Calculated properties

compound	case	functional	remark	binding energy (positive if bound) relative to interstitial H 6.0 Å into the amorphous InGaZnO4 (Fermi level at the VBM of amorphous InGaZnO4) [eV]	binding energy (positive if bound) relative to interstitial H 6.0 Å into the amorphous InGaZnO4 (Fermi level at mid-gap of amorphous InGaZnO4) [eV]	binding energy (positive if bound) relative to interstitial H 6.0 Å into the amorphous InGaZnO4 (Fermi level at the CBM of amorphous InGaZnO4) [eV]
Ge_Ga with added H near the a-SiO2/a-InGaZnO4 interface	2.5 Å into the amorphous InGaZnO4 from interface 1	DFT-HSE06	one site in one model; not checked against measurements	-0.32	-0.32	-0.32